MACE-MPA-0 (machine-learned potential) predicts that Pd3Ni5 (space group Cmmm, #65) has a bulk elastic modulus of 184 GPa.
DFT-PBEsol predicts that K2PdNiH6 (space group P-3m1, #164) has a bulk elastic modulus of 30 GPa.
PET-OMat-S (machine-learned potential) gives CoPt3Se6 (space group R-3) a bulk elastic modulus of 58 GPa.
DFT-PBEsol gives NaLiPb2S3 (space group Cm) a bulk elastic modulus of 23 GPa.
SevenNet-l3i5 (machine-learned potential) predicts that NbMo3Al4 (space group I4mm, #107) has a bulk elastic modulus of 157 GPa.
PET-MAD-S 1.6 (machine-learned potential) gives Mg6InBi5 (space group P-1, #2) a bulk elastic modulus of 39 GPa.
DFT-PBEsol gives PtSbSe (space group P3m1, #156) a bulk elastic modulus of 70 GPa.
PET-OMat-S (machine-learned potential) predicts that TiNi2Si3 (space group I4/mmm, #139) has a bulk elastic modulus of 152 GPa.
Experimentally, GaAs (F-43m) has a bulk modulus of 76.9 GPa (extrapolated to 0 K). GFN1-xTB (tight binding) gives rock-salt GaAs a bulk elastic modulus of 70 GPa.
MACE-MPA-0 (machine-learned potential) gives Sc2Co2Si (space group Immm, #71) a bulk elastic modulus of 115 GPa.
DFT-PBEsol gives Ti5NbCo4 (space group P4/mmm, #123) a bulk elastic modulus of 158 GPa.
PET-MAD-S 1.6 (machine-learned potential) predicts that Fr2NiF4 (space group I4/mmm, #139) has a bulk elastic modulus of 21 GPa.
DFT-PBEsol predicts that Mn2ReCdGe2 (space group Cccm) has a bulk elastic modulus of 130 GPa.
DFT-PBEsol predicts that KAgF6 (space group R-3m, #166) has a bulk elastic modulus of 17 GPa.
DFT-PBEsol predicts that CuNiCo6Al4 (space group I4/mmm, #139) has a bulk elastic modulus of 199 GPa.
MACE-MPA-0 (machine-learned potential) gives MnP-type PdSi (space group Pnma, #62) a bulk elastic modulus of 145 GPa.
SevenNet-l3i5 (machine-learned potential) gives K2HfH6 (space group P-62m, #189) a bulk elastic modulus of 29 GPa.
DFT-PBEsol gives In2TiF6 (space group C2/m, #12) a bulk elastic modulus of 16 GPa.
MACE-MPA-0 (machine-learned potential) gives BaAu4Bi (space group F-43m, #216) a bulk elastic modulus of 70 GPa.
DFT-PBEsol predicts that Pt4Pd5Zn4 (space group I4/m, #87) has a bulk elastic modulus of 201 GPa.
EAM (force field) predicts that TaMo6 (space group R-3, #148) has a bulk elastic modulus of 256 GPa.
DFT-PBEsol predicts that Y3Si2 (space group P4/mbm, #127) has a bulk elastic modulus of 81 GPa.
SevenNet-l3i5 (machine-learned potential) predicts that Ba3SrNb2O9 (space group P-3m1, #164) has a bulk elastic modulus of 90 GPa.
MACE-MPA-0 (machine-learned potential) gives AgCu5 (space group P4/mmm, #123) a bulk elastic modulus of 120 GPa.
DFT-PBEsol predicts that ZrPt5Zn4 (space group P4/mmm) has a bulk elastic modulus of 199 GPa.
PET-MAD-S 1.6 (machine-learned potential) gives LaRuPdSi2 (space group I-4m2, #119) a bulk elastic modulus of 104 GPa.
DFT-r2SCAN gives PdNi7 (space group P4/mmm, #123) a bulk elastic modulus of 212 GPa.
DFT-PBEsol predicts that CoPbO6At (space group P312) has a bulk elastic modulus of 88 GPa.
DFT-PBEsol predicts that RbBrF (space group I4/mmm, #139) has a bulk elastic modulus of 22 GPa.
DFT-PBEsol gives HfPdGa2 (space group Pnma, #62) a bulk elastic modulus of 143 GPa.
DFT-PBEsol gives PtPd6Ag2 (space group C2/m, #12) a bulk elastic modulus of 189 GPa.
DFT-HSE06 gives Ti2NiSi2 (space group P4/mbm, #127) a bulk elastic modulus of 177 GPa.